DFT results

| Formula | Space group | Case | Method | Result |
|---|---|---|---|---|
| Pt3AuBi5Te3 | P3m1 | - | r²SCAN+D4 | mean surface energy of the equilibrium morphology 0.61 J/m²; fraction of the Wulff shape covered by the predominant {hkl} family 27 %; degree of flatness of the equilibrium particle shape 1.75; elongation of the Wulff shape 1; Wadell sphericity of the Wulff polyhedron 0.91; energy of formation for a particle 5 nanometres in size -0.136 eV atom⁻¹ |
| K4SeS | P4/mmm | (101) surface | r²SCAN | ionization potential (semilocal DFT) 3.44 eV; electron affinity (semilocal DFT) 0.84 eV |
| tetragonal Ta2ReAu | P4/nmm, no. 129 | - | r²SCAN | shear modulus G 100 GPa; tensile modulus 265 GPa |
| rhombohedral NiSiTe | R-3m, no. 166 | - | r²SCAN | bulk modulus K 46 GPa |
| orthorhombic Ba12Zr9W2O36 | Cmmm, no. 65 | - | r²SCAN | total magnetic moment per atom 0.00 μ_B/atom |
| triclinic SrRuO3(O2) | P-1, no. 2 | - | r²SCAN | formation enthalpy -1.46 eV atom⁻¹ |
| tetragonal W2AlB2 | I-4m2, no. 119 | neutral Al vacancy defect (Vac_Al) | r²SCAN | vacancy-induced change in total magnetic moment 0.00 μB |
| trigonal K2BaO2 | P-3m1, no. 164 | (01-12)-oriented surface | r²SCAN | ionization potential (semilocal DFT) 2.65 eV; electron affinity (semilocal DFT) -0.10 eV |
| RuZn6 | Fm-3m | - | r²SCAN | shear modulus G 55 GPa; tensile modulus 143 GPa |
| orthorhombic FeCo7Al17Ge3 | Amm2, no. 38 | - | r²SCAN | formation enthalpy -0.31 eV atom⁻¹ |
| monoclinic Ru3Ga | C2, no. 5 | - | r²SCAN | shear modulus G 124 GPa; tensile modulus 322 GPa |
| BN | P-6m2 | - | r²SCAN | total magnetic moment per atom 0.00 μ_B/atom |